DFT results

Compound  Symmetry  Method  Calculated band gap [eV]
potassium tetraiodozincate (K2ZnI4)  P21, #4  DD-r2SCANH with spin-orbit coupling  5.48